Relaxed structures from a DFT study of Ga on As's site near the interface of HfO2 on GaAs(110)

They can include metastable forms and reference structures, such as a clean host or a free molecule. Learned potentials proposed many of the starting structures, and made any amorphous part.

A periodic cell (As95Ga97H8Hf78O156, charge -1, net moment 1 μB), relaxed in HSE06:
434
Lattice="11.3358 12.0234 0 -11.3358 12.0234 0 -0.0142 0.5917 27.5038" pbc="T T T"
As -4.288 12.14 0.002
Ga -3.124 14.294 0.116
Ga 8.212 14.293 0.113
As -10.098 12.129 0.298
As 1.24 12.128 0.305
As -4.438 16.395 0.287
As 6.895 16.395 0.283
As 1.309 4.038 0.424
Ga -8.512 14.069 0.426
Ga 2.821 14.07 0.437
As 1.312 16.064 0.433
Ga -2.644 10.374 0.479
Ga 8.689 10.372 0.474
Ga -2.838 6.166 0.628
As -4.008 8.32 0.65
Ga -8.682 10.157 0.573
Ga 2.654 10.153 0.575
Ga -2.835 18.187 0.632
As 1.285 8.076 0.718
As 7.328 8.316 0.651
As 1.284 20.104 0.718
Ga 2.619 6.02 0.795
Ga 2.619 18.05 0.797
As -1.53 2.177 2.191
Ga -5.492 12.217 2.206
Ga 5.838 12.211 2.197
As -1.53 14.2 2.2
Ga 0.012 0.227 2.403
As 4.302 10.243 2.373
As -7.035 10.252 2.372
Ga 0.009 12.252 2.407
As -7.048 14.144 2.405
As 4.288 14.144 2.416
Ga -5.681 16.193 2.417
Ga 5.649 16.199 2.41
Ga -0.035 4.087 2.46
As 4.309 6.202 2.5
Ga -5.65 8.248 2.502
Ga 5.685 8.234 2.502
Ga -0.036 16.109 2.466
As 4.31 18.235 2.502
As -1.394 6.141 2.562
As -1.386 10.251 2.557
As -1.393 18.162 2.567
As -1.387 22.273 2.551
Ga -0.091 8.2 2.705
Ga -0.091 20.224 2.706
As 7.068 12.195 4.346
Ga -2.833 14.183 4.314
Ga 8.504 14.183 4.304
As 1.455 4.154 4.403
Ga 2.86 10.243 4.408
Ga -8.471 10.252 4.411
As -9.914 12.243 4.422
As -4.274 12.202 4.365
As 1.422 12.241 4.431
Ga -8.413 14.186 4.449
Ga 2.91 14.187 4.448
As -4.275 16.17 4.434
As 1.456 16.18 4.413
As 7.066 16.176 4.416
Ga -2.887 6.169 4.499
Ga 2.853 6.181 4.494
As -4.25 8.209 4.495
As 7.085 8.189 4.495
Ga -2.852 10.231 4.511
Ga 8.474 10.211 4.497
Ga -2.877 18.172 4.512
Ga 2.849 18.214 4.492
As 1.467 8.209 4.553
As 1.467 20.241 4.553
As -1.417 2.186 6.328
Ga -0.008 0.172 6.439
Ga 0.001 4.197 6.384
As -7.09 10.221 6.438
As 4.247 10.21 6.433
Ga -5.66 12.222 6.405
Ga 5.682 12.198 6.375
As -1.429 14.209 6.352
Ga 0.013 16.197 6.403
Ga 5.675 16.197 6.449
As -1.424 6.197 6.451
As 4.272 6.177 6.494
Ga -5.676 8.217 6.486
Ga 0.011 8.197 6.529
Ga 5.661 8.198 6.486
As -1.396 10.201 6.486
Ga 0.003 12.219 6.457
As -7.106 14.195 6.495
As 4.266 14.194 6.477
Ga -5.666 16.173 6.479
As -1.404 18.208 6.464
As 4.272 18.212 6.489
Ga 0.01 20.217 6.529
As -1.416 22.212 6.471
As 1.427 4.199 8.345
Ga 8.515 14.21 8.35
Ga 2.825 10.218 8.45
As -4.239 12.179 8.403
As 7.113 12.19 8.364
Ga -2.858 14.211 8.371
As 1.448 16.214 8.387
Ga -2.834 6.196 8.46
Ga 2.859 6.182 8.512
As -4.246 8.209 8.477
As 1.444 8.185 8.509
As 7.091 8.208 8.477
Ga -8.512 10.226 8.459
Ga -2.802 10.202 8.502
Ga 8.538 10.187 8.499
As -9.965 12.198 8.451
As 1.396 12.209 8.492
Ga -8.529 14.191 8.547
Ga 2.834 14.191 8.476
As -4.266 16.219 8.489
As 7.087 16.206 8.452
Ga -2.837 18.203 8.46
Ga 2.857 18.215 8.503
As 1.443 20.212 8.509
As -1.359 2.21 10.329
Ga 0.065 4.209 10.343
Ga 5.673 12.205 10.341
As -1.375 14.235 10.343
Ga -5.712 12.213 10.402
Ga -7.069 14.196 10.438
Ga 0.05 16.225 10.375
Ga 5.626 16.195 10.443
As -1.409 6.18 10.454
As 4.278 6.262 10.524
Ga 0.051 8.149 10.527
Ga -5.698 8.216 10.459
Ga 5.642 8.272 10.46
As -7.126 10.185 10.469
As -1.345 10.162 10.514
As 4.195 10.248 10.472
Ga 0.006 12.216 10.547
As 4.233 14.183 10.487
Ga -5.766 16.2 10.503
As -1.408 18.207 10.455
As 4.258 18.216 10.527
Ga 0.052 20.169 10.529
As -1.345 22.187 10.511
Ga 0.023 24.231 10.518
As -4.025 12.163 12.208
As 7.284 12.192 12.203
Ga 8.5 14.309 12.247
As 1.537 4.181 12.31
Ga -2.86 14.308 12.264
As 1.518 16.197 12.338
Ga -2.954 6.222 12.361
As 7.028 16.221 12.441
Ga -2.931 18.257 12.379
As -4.311 8.236 12.462
As 7.023 8.24 12.465
Ga -2.751 10.119 12.522
Ga 8.568 10.123 12.499
Ga -8.588 10.205 12.475
Ga 2.733 10.216 12.495
As -4.281 16.258 12.451
Ga 2.987 6.159 12.632
As 1.454 8.118 12.57
As -9.98 12.221 12.634
As 1.359 12.237 12.642
Ga -8.445 14.149 12.642
Ga 2.903 14.158 12.587
As 1.455 20.141 12.572
Ga 2.967 18.168 12.654
Ga -5.635 12.087 13.925
Ga 5.681 12.106 13.929
Ga 0.002 4.508 14.134
As -1.306 2.346 14.192
As -1.317 14.367 14.212
Ga -0.007 16.523 14.165
As -1.66 6.248 14.407
Ga -0.143 8.199 14.425
As -7.182 10.24 14.408
As 4.157 10.242 14.409
As -1.646 18.282 14.427
Ga -0.141 20.228 14.428
Ga -5.69 8.255 14.513
Ga 5.644 8.253 14.517
Ga -5.615 16.206 14.52
Ga 5.694 16.187 14.529
Ga -0.204 12.237 14.631
Ga 11.123 12.227 14.62
As -6.953 14.094 14.567
As 4.347 14.087 14.565
As -1.522 10.194 14.7
As -1.544 22.216 14.686
As 4.292 6.189 14.758
As 4.296 18.211 14.759
H -2.357 14.418 15.312
H 8.988 14.436 15.29
O 1.148 5.041 15.443
O 1.158 17.069 15.453
O -4.864 11.678 15.615
O 6.477 11.693 15.603
H -4.743 8.473 15.742
H 6.592 8.481 15.743
O -4.31 16.165 15.978
O 7.019 16.156 15.966
O 0.414 8.016 16.324
O 0.419 20.058 16.328
O 0.083 0.74 16.512
O 0.091 12.763 16.52
Hf -6.954 11.943 16.611
Hf 4.372 11.949 16.613
Hf -3.005 5.618 16.731
Hf -3.002 17.644 16.739
Hf 1.579 6.259 16.817
Hf 1.576 18.29 16.827
O -2.671 7.902 17.215
O -2.671 19.927 17.221
O -2.272 3.823 17.307
Hf -1.093 9.073 17.327
O -2.269 15.848 17.319
Hf -1.094 21.1 17.33
O -4.797 6.307 17.44
Hf -4.101 11.619 17.394
Hf 7.23 11.618 17.386
O -4.797 18.337 17.443
O -8.594 10.777 17.484
O 2.74 10.774 17.484
O -8.249 13.238 17.453
O -5.466 13.227 17.476
O 3.086 13.234 17.473
O 5.864 13.228 17.471
Hf -0.942 2.337 17.636
O 3.245 7.501 17.64
Hf -0.939 14.363 17.64
Hf -4.404 14.9 17.63
Hf 6.928 14.899 17.627
O 3.246 19.528 17.638
O 2.905 4.926 17.704
O -2.794 13.34 17.704
O 8.537 13.341 17.699
O 2.899 16.957 17.716
O -5.962 10.528 17.785
O 5.372 10.528 17.774
O -2.356 10.661 17.825
O 8.976 10.664 17.818
O -6.233 15.816 17.872
O 5.098 15.817 17.867
Hf 4.645 5.954 18.01
Hf 4.643 17.979 18.011
O 0.263 5.561 18.065
Hf -10.03 12.219 18.053
Hf 1.305 12.214 18.063
O 0.254 17.591 18.067
O 1.087 2.477 18.204
O 1.087 14.505 18.211
Hf -8.12 15.059 18.384
Hf 3.212 15.062 18.39
Hf -7.63 9.315 18.477
Hf 3.707 9.313 18.476
O -2.607 5.96 18.735
O 0.066 10.439 18.677
O -2.609 17.987 18.744
O 0.061 22.465 18.675
Hf -3.905 7.574 18.924
Hf -3.906 19.601 18.928
O -0.513 0.956 19.128
O -0.703 7.956 19.061
O -0.511 12.98 19.134
O -0.702 19.983 19.063
O -6.053 7.762 19.233
O 5.283 7.767 19.235
O -4.072 11.798 19.498
O 7.259 11.798 19.491
Hf -0.781 5.946 19.642
Hf -2 11.718 19.597
Hf 9.333 11.718 19.591
Hf -0.783 17.974 19.65
O -0.912 3.478 19.676
O -4.174 15.253 19.669
O 7.16 15.254 19.665
O -0.911 15.503 19.684
O 2.156 9.092 19.866
O -3.662 9.278 19.883
O 7.679 9.282 19.887
O 2.154 21.116 19.866
O 2.256 3.764 20.049
O -9.393 12.718 19.981
O 1.94 12.717 19.991
O -6.992 14.178 20.048
O -6.423 17.267 19.99
O 4.914 17.265 19.99
O 4.344 14.18 20.051
O 2.256 15.787 20.057
O -7.126 10.368 20.22
O 4.212 10.37 20.218
Hf 0.724 2.426 20.429
Hf 0.164 9.173 20.373
Hf 0.724 14.45 20.437
Hf 0.163 21.203 20.374
Hf -5.055 10.488 20.649
Hf 6.282 10.491 20.651
O -4.083 6.823 20.824
O -4.085 18.849 20.828
Hf -2.553 3.406 20.929
Hf -2.553 15.429 20.934
O -2.391 13.288 20.978
O 8.942 13.288 20.971
Hf -5.806 15.49 20.972
Hf 5.531 15.49 20.974
O 0.671 6.385 21.051
O -1.211 10.613 21.083
O 0.671 18.406 21.056
O -1.213 22.641 21.083
O -1.93 5.297 21.229
Hf -7.841 12.623 21.244
Hf 3.496 12.626 21.248
O -1.932 17.321 21.233
Hf 5.263 6.817 21.253
Hf 5.265 18.84 21.251
O 3.292 7.076 21.454
O 3.294 19.098 21.453
Hf 2.271 5.17 21.565
O -5.911 12.113 21.616
O 5.425 12.113 21.618
Hf 2.272 17.193 21.57
O -1.28 8.057 21.684
Hf -8.214 9.171 21.744
Hf 3.123 9.172 21.743
O -1.278 20.082 21.682
O -6.049 8.836 21.884
O 5.286 8.837 21.885
O 0.165 1.294 22.079
O 0.904 3.698 22.112
O 0.166 13.319 22.087
O 0.906 15.722 22.12
O -4.116 16.36 22.122
O 7.221 16.359 22.119
O 1.142 8.925 22.23
O 1.141 20.948 22.23
O -3.809 10.853 22.344
O 7.528 10.856 22.345
O -7.229 16.299 22.251
O 4.109 16.3 22.253
Hf -3.161 6.264 22.581
O -8.28 11.068 22.562
O 3.058 11.069 22.564
O -8.442 13.892 22.593
O 2.895 13.894 22.598
Hf -3.165 18.287 22.585
Hf -2.139 9.584 22.741
O -5.406 14.344 22.715
O 5.931 14.344 22.716
Hf -2.14 21.607 22.739
O -2.018 2.994 22.853
Hf -1.664 12.93 22.87
Hf 9.672 12.927 22.863
O -2.018 15.02 22.858
Hf 0.198 7.253 23.061
Hf 0.198 19.277 23.062
O -5.459 6.514 23.175
O -5.461 18.538 23.178
O -3.591 8.272 23.335
O -3.593 20.296 23.336
O 1.78 5.901 23.382
Hf -5.077 12.276 23.407
Hf 6.26 12.276 23.409
O 1.782 17.927 23.386
O -1.351 6.065 23.622
O -1.352 18.089 23.624
Hf 0.955 2.414 23.739
Hf 0.957 14.437 23.746
O -1.308 11.151 23.798
O -1.308 23.173 23.795
Hf -5.53 8.652 23.913
Hf 5.804 8.652 23.914
O -7.806 8.849 23.951
O 3.53 8.849 23.952
O -3.424 13.165 24.044
O 7.914 13.165 24.042
Hf -7.111 15.063 23.968
Hf 4.226 15.063 23.97
Hf -3.738 15.209 24.015
Hf 7.6 15.208 24.011
O -1.081 8.607 24.18
O -1.082 20.631 24.179
O -5.795 10.606 24.305
O 5.542 10.607 24.307
O -3.524 5.323 24.479
O -6.744 12.975 24.486
O 4.592 12.976 24.489
O -3.526 17.347 24.482
O -0.615 1.448 24.605
Hf -7.918 11.376 24.555
Hf 3.419 11.376 24.557
O -0.614 13.472 24.613
O -9.616 12.433 24.667
O 1.721 12.433 24.671
O 2.422 3.223 24.831
O 4.007 5.041 24.792
O 2.425 15.246 24.839
O 4.008 17.065 24.794
O 0.182 4.233 24.89
O 0.183 16.258 24.896
O -5.415 15.562 25.016
O 5.923 15.562 25.015
O 0.879 7.283 25.165
Hf -5.52 17.706 25.198
Hf 5.818 17.707 25.194
O 0.878 19.308 25.167
Hf 2.029 5.254 25.286
O 0.952 9.874 25.338
Hf 2.03 17.278 25.29
O 0.952 21.898 25.337
Hf -1.519 5.093 25.378
Hf -0.031 11.671 25.401
Hf -1.52 17.117 25.38
Hf -0.032 23.696 25.398
O -5.644 7.622 25.557
O 5.69 7.622 25.559
Hf 2.542 8.542 25.676
Hf 2.541 20.566 25.675
O -2.52 3.381 25.788
O -2.521 15.404 25.789
Hf -0.608 8.576 26.085
Hf -0.609 20.601 26.084
O -7.926 10.318 26.312
O 3.41 10.317 26.314
O 3.104 6.772 26.419
O 3.103 18.797 26.421
O -1.605 6.789 26.566
O -1.331 10.431 26.597
O -1.603 18.812 26.568
O -1.334 22.456 26.593
H -7.467 14.636 26.773
H 3.874 14.638 26.79
H -4.918 8.866 26.956
H 6.419 8.854 26.956
As 7.03 12.731 27.5

A periodic cell (As95Ga97H8Hf78O156, charge -2), relaxed in HSE06:
434
Lattice="11.3358 12.0234 0 -11.3358 12.0234 0 -0.0142 0.5917 27.5038" pbc="T T T"
As 7.049 12.139 -0.001
Ga -3.117 14.294 0.111
Ga 8.216 14.294 0.116
As -10.097 12.128 0.3
As 1.247 12.127 0.302
As -4.432 16.396 0.281
As 6.898 16.397 0.283
As 1.31 4.037 0.424
Ga -8.509 14.067 0.419
Ga 2.83 14.069 0.436
As 1.322 16.063 0.432
Ga -2.637 10.376 0.478
Ga 8.693 10.372 0.478
Ga -2.835 6.167 0.629
As -4.002 8.323 0.649
Ga -8.679 10.157 0.574
Ga 2.659 10.151 0.576
Ga -2.829 18.186 0.632
As 1.287 8.076 0.716
As 7.333 8.315 0.652
As 1.288 20.103 0.717
Ga 2.622 6.019 0.795
Ga 2.626 18.051 0.798
As -1.526 2.177 2.195
Ga -5.484 12.215 2.196
Ga 5.845 12.209 2.201
As -1.522 14.2 2.194
Ga 0.016 0.227 2.409
As 4.308 10.24 2.373
As -7.03 10.253 2.37
Ga 0.017 12.251 2.405
As -7.042 14.141 2.391
As 4.295 14.143 2.415
Ga -5.673 16.191 2.411
Ga 5.656 16.199 2.413
Ga -0.03 4.086 2.467
As 4.313 6.198 2.498
Ga 5.69 8.23 2.505
Ga -5.644 8.251 2.503
Ga -0.029 16.109 2.465
As 4.317 18.236 2.501
As -1.391 6.139 2.562
As -1.377 10.249 2.554
As -1.385 18.162 2.565
As -1.384 22.272 2.554
Ga -0.085 8.198 2.707
Ga -0.084 20.225 2.708
Ga -2.826 14.181 4.309
Ga 8.511 14.182 4.312
As 1.458 4.149 4.41
Ga 2.867 10.238 4.41
Ga -8.464 10.256 4.414
As -9.912 12.245 4.428
As -4.266 12.198 4.351
As 1.431 12.237 4.427
As 7.073 12.194 4.35
Ga -8.403 14.184 4.439
Ga 2.917 14.185 4.448
As -4.267 16.169 4.424
As 1.465 16.18 4.41
As 7.07 16.175 4.419
Ga -2.881 6.168 4.504
Ga 2.861 6.173 4.498
As -4.246 8.208 4.496
As 7.089 8.186 4.498
Ga -2.844 10.229 4.508
Ga 8.479 10.208 4.505
Ga -2.869 18.17 4.511
Ga 2.856 18.216 4.493
As 1.476 8.201 4.55
As 1.475 20.244 4.553
As -1.412 2.183 6.335
As -1.415 14.207 6.341
Ga 0.012 4.193 6.405
As -7.088 10.225 6.443
As 4.251 10.205 6.436
Ga -5.649 12.221 6.394
Ga 5.685 12.194 6.38
Ga 0.021 16.197 6.4
Ga 0.001 0.171 6.459
As -1.42 6.192 6.456
As 4.274 6.17 6.499
Ga -5.674 8.221 6.489
Ga 0.021 8.188 6.528
Ga 5.663 8.19 6.492
As -1.38 10.191 6.477
Ga 0.011 12.215 6.453
As -7.096 14.192 6.473
As 4.27 14.192 6.479
Ga -5.656 16.168 6.471
Ga 5.679 16.197 6.454
As -1.391 18.212 6.458
As 4.275 18.212 6.492
Ga 0.018 20.22 6.53
As -1.413 22.212 6.478
As 1.44 4.179 8.362
As -4.21 12.167 8.374
As 7.116 12.187 8.368
Ga -2.85 14.209 8.357
Ga 8.521 14.207 8.362
As 1.449 16.213 8.388
Ga -2.834 6.198 8.467
Ga 2.859 6.168 8.525
As -4.247 8.21 8.48
As 1.446 8.178 8.512
As 7.09 8.201 8.484
Ga -8.513 10.233 8.472
Ga -2.788 10.195 8.491
Ga 2.823 10.211 8.454
Ga 8.538 10.18 8.509
As -9.954 12.211 8.466
As 1.398 12.206 8.491
Ga 2.834 14.189 8.477
As -4.243 16.224 8.469
As 7.09 16.204 8.455
Ga -2.826 18.202 8.453
Ga 2.857 18.217 8.508
As 1.443 20.213 8.514
Ga -8.465 14.186 8.554
As -1.35 2.208 10.336
Ga 5.671 12.197 10.344
Ga -5.705 12.272 10.339
As -1.38 14.234 10.343
Ga 0.085 4.207 10.374
Ga -5.771 16.131 10.449
Ga 0.045 16.223 10.375
Ga 5.624 16.197 10.446
As -1.408 6.173 10.455
As 4.279 6.221 10.531
Ga 0.046 8.147 10.531
Ga -5.714 8.238 10.459
Ga 5.623 8.242 10.465
As -7.123 10.218 10.473
As -1.348 10.16 10.515
As 4.194 10.238 10.474
Ga -0.001 12.215 10.544
Ga -7.125 14.178 10.514
As 4.235 14.18 10.487
As -1.413 18.203 10.46
As 4.258 18.22 10.53
Ga 0.049 20.166 10.537
As -1.343 22.188 10.518
Ga -11.296 12.207 10.552
As -4.049 12.168 12.196
As 7.285 12.187 12.203
Ga -2.876 14.302 12.262
Ga 8.508 14.304 12.251
As 1.516 16.197 12.338
As 1.496 4.144 12.37
Ga -2.962 6.228 12.354
As -4.313 16.24 12.444
As 7.031 16.217 12.441
Ga -2.953 18.231 12.381
As -4.318 8.241 12.456
As 7.013 8.225 12.466
Ga -2.768 10.136 12.52
Ga 8.558 10.108 12.5
Ga -8.597 10.232 12.484
Ga 2.726 10.209 12.495
Ga -8.376 14.124 12.548
Ga 2.955 6.114 12.631
As 1.454 8.108 12.57
As 1.357 12.234 12.638
Ga 2.899 14.156 12.584
As 1.456 20.151 12.577
As -9.99 12.24 12.681
Ga 2.961 18.173 12.656
Ga -5.65 12.135 13.929
Ga 5.678 12.098 13.924
Ga -0.047 4.527 14.146
As -1.337 2.337 14.226
As -1.322 14.363 14.21
Ga -0.012 16.517 14.166
As -1.696 6.274 14.419
Ga -0.148 8.201 14.422
As 4.153 10.237 14.409
As -7.176 10.251 14.409
As -1.653 18.275 14.425
Ga -0.153 20.229 14.424
Ga 5.628 8.232 14.516
Ga -5.693 8.267 14.51
Ga -5.642 16.161 14.529
Ga 5.69 16.188 14.524
Ga -0.207 12.236 14.625
Ga 11.106 12.207 14.619
As -7.004 14.077 14.632
As 4.347 14.084 14.561
As -1.524 10.196 14.7
As -1.574 22.201 14.7
As 4.277 6.169 14.76
As 4.297 18.214 14.76
H -2.36 14.408 15.313
H 8.908 14.395 15.277
O 1.096 5.038 15.47
O 1.155 17.066 15.451
O -4.846 11.693 15.61
O 6.471 11.692 15.604
H -4.74 8.468 15.739
H 6.573 8.469 15.744
O -4.315 16.157 15.987
O 7.013 16.156 15.968
O 0.409 8.016 16.326
O 0.413 20.054 16.329
O 0.075 0.726 16.522
O 0.09 12.762 16.521
Hf 4.371 11.949 16.608
Hf -6.962 11.965 16.605
Hf -3.012 5.614 16.729
Hf -3.008 17.633 16.734
Hf 1.575 6.26 16.817
Hf 1.576 18.293 16.82
O -2.677 7.912 17.223
O -2.677 19.927 17.223
O -2.276 3.82 17.309
Hf -1.097 9.078 17.323
O -2.266 15.843 17.317
Hf -1.101 21.099 17.324
O -4.8 6.308 17.442
Hf -4.115 11.602 17.391
Hf 7.228 11.617 17.384
O -4.798 18.335 17.446
O -8.605 10.773 17.48
O 2.74 10.776 17.482
O -8.253 13.223 17.501
O -5.464 13.215 17.5
O 3.087 13.235 17.472
O 5.863 13.228 17.471
Hf -0.943 2.33 17.622
O 3.248 7.505 17.642
Hf -0.94 14.357 17.633
Hf -4.408 14.89 17.633
Hf 6.928 14.898 17.627
O 3.245 19.53 17.636
O 2.906 4.925 17.699
O -2.788 13.333 17.721
O 8.534 13.337 17.703
O 2.898 16.957 17.714
O -5.962 10.52 17.777
O 5.371 10.528 17.775
O -2.361 10.66 17.829
O 8.972 10.663 17.823
O -6.231 15.813 17.889
O 5.098 15.817 17.87
Hf 4.642 5.955 18.003
Hf 4.639 17.981 18.008
O 0.28 5.572 18.095
Hf -10.037 12.212 18.061
Hf 1.306 12.216 18.062
O 0.261 17.593 18.068
O 1.08 2.479 18.205
O 1.088 14.506 18.21
Hf -8.123 15.061 18.383
Hf 3.212 15.064 18.387
Hf -7.632 9.323 18.466
Hf 3.707 9.316 18.473
O -2.606 5.963 18.734
O 0.068 10.444 18.672
O -2.61 17.981 18.741
O 0.054 22.465 18.68
Hf -3.907 7.575 18.923
Hf -3.904 19.598 18.925
O -0.52 0.961 19.131
O -0.706 7.965 19.064
O -0.507 12.985 19.137
O -0.709 19.981 19.064
O -6.056 7.758 19.235
O 5.283 7.768 19.236
O -4.075 11.798 19.505
O 7.256 11.798 19.492
Hf -0.785 5.957 19.65
Hf -2.007 11.73 19.587
Hf 9.33 11.719 19.591
Hf -0.784 17.971 19.645
O -0.917 3.483 19.681
O -4.174 15.254 19.672
O 7.158 15.256 19.667
O -0.909 15.51 19.685
O 2.154 9.096 19.866
O -3.67 9.274 19.89
O 7.675 9.279 19.889
O 2.151 21.117 19.865
O 2.255 3.765 20.049
O -9.408 12.714 19.995
O 1.941 12.718 19.99
O -6.43 17.27 19.994
O 4.907 17.264 19.992
O -6.997 14.179 20.057
O 4.343 14.18 20.052
O 2.256 15.788 20.056
O -7.129 10.371 20.215
O 4.211 10.372 20.217
Hf 0.718 2.43 20.426
Hf 0.161 9.185 20.369
Hf 0.723 14.451 20.432
Hf 0.159 21.201 20.371
Hf 6.281 10.49 20.649
Hf -5.059 10.491 20.65
O -4.085 6.819 20.825
O -4.085 18.847 20.828
Hf -2.555 3.406 20.928
Hf -2.553 15.433 20.932
O -2.394 13.295 20.977
O 8.935 13.289 20.976
Hf -5.809 15.493 20.969
Hf 5.529 15.492 20.973
O 0.669 6.386 21.061
O -1.218 10.621 21.078
O 0.669 18.407 21.056
O -1.217 22.642 21.085
O -1.934 5.299 21.234
Hf 5.262 6.823 21.248
Hf -7.847 12.626 21.245
Hf 3.496 12.627 21.247
O -1.932 17.325 21.234
Hf 5.262 18.844 21.246
O 3.291 7.079 21.455
O 3.291 19.099 21.454
Hf 2.272 5.17 21.564
O -5.918 12.111 21.622
O 5.424 12.113 21.619
Hf 2.272 17.194 21.568
O -1.281 8.061 21.681
Hf -8.217 9.172 21.738
Hf 3.12 9.174 21.74
O -1.281 20.083 21.685
O -6.054 8.838 21.883
O 5.284 8.841 21.885
O 0.159 1.299 22.08
O 0.905 3.7 22.113
O 0.166 13.32 22.085
O 0.906 15.723 22.119
O -4.117 16.361 22.122
O 7.218 16.359 22.122
O 1.139 8.93 22.228
O 1.139 20.949 22.229
O -3.811 10.855 22.348
O 7.527 10.856 22.346
O -7.232 16.297 22.254
O 4.106 16.297 22.256
Hf -3.166 6.265 22.582
O -8.283 11.066 22.562
O 3.057 11.069 22.563
O -8.445 13.891 22.599
O 2.894 13.893 22.599
Hf -3.165 18.289 22.583
Hf -2.141 9.587 22.736
O -5.407 14.345 22.715
O 5.929 14.344 22.718
Hf -2.141 21.609 22.74
O -2.02 2.996 22.855
Hf -1.664 12.932 22.866
Hf 9.669 12.929 22.864
O -2.016 15.023 22.858
Hf 0.198 7.255 23.057
Hf 0.197 19.277 23.06
O -5.462 6.516 23.175
O -5.463 18.54 23.176
O -3.594 8.274 23.333
O -3.594 20.298 23.337
O 1.781 5.904 23.383
Hf -5.078 12.277 23.408
Hf 6.259 12.276 23.409
O 1.781 17.927 23.385
O -1.353 6.071 23.623
O -1.352 18.091 23.624
Hf 0.954 2.415 23.737
Hf 0.957 14.438 23.743
O -1.306 11.153 23.794
O -1.309 23.175 23.797
Hf -5.533 8.653 23.911
Hf 5.803 8.653 23.913
O -7.807 8.85 23.951
O 3.529 8.852 23.952
O -3.423 13.167 24.041
O 7.912 13.166 24.044
Hf -7.112 15.062 23.969
Hf 4.225 15.063 23.97
Hf -3.738 15.21 24.009
Hf 7.598 15.209 24.011
O -1.083 8.611 24.178
O -1.083 20.632 24.18
O -5.797 10.607 24.306
O 5.541 10.607 24.308
O -3.526 5.324 24.479
O -6.745 12.975 24.488
O 4.591 12.974 24.489
O -3.527 17.349 24.48
O -0.615 1.449 24.607
Hf -7.919 11.375 24.553
Hf 3.418 11.373 24.556
O -0.613 13.473 24.61
O -9.617 12.433 24.668
O 1.722 12.433 24.669
O 2.419 3.226 24.83
O 4.007 5.04 24.795
O 2.423 15.247 24.839
O 4.007 17.065 24.794
O 0.18 4.236 24.889
O 0.183 16.26 24.896
O -5.414 15.563 25.015
O 5.922 15.563 25.016
O 0.878 7.286 25.164
Hf -5.519 17.707 25.195
Hf 5.817 17.707 25.193
O 0.879 19.309 25.166
Hf 2.028 5.255 25.285
O 0.955 9.876 25.334
Hf 2.03 17.279 25.289
O 0.952 21.899 25.336
Hf -1.52 5.095 25.377
Hf -0.03 11.672 25.397
Hf -1.521 17.118 25.378
Hf -0.031 23.698 25.399
O -5.644 7.622 25.557
O 5.689 7.623 25.558
Hf 2.542 8.542 25.676
Hf 2.541 20.567 25.675
O -2.521 3.382 25.787
O -2.519 15.404 25.784
Hf -0.608 8.578 26.081
Hf -0.607 20.602 26.084
O -7.926 10.319 26.311
O 3.413 10.316 26.314
O 3.104 6.771 26.417
O 3.105 18.798 26.419
O -1.604 6.791 26.564
O -1.327 10.434 26.593
O -1.599 18.812 26.566
O -1.332 22.456 26.594
H -7.471 14.631 26.757
H 3.88 14.638 26.787
H 6.425 8.85 26.957
H -4.911 8.875 26.953
As -4.294 12.73 27.496
